DFT results

Sb substituting for Cd in rock-salt CdS (space group Fm-3m) (6.25% Sb) was studied in LDA (VWN), where its theoretical energy of the lowest unoccupied state relative to the highest occupied state equals 0.000 eV.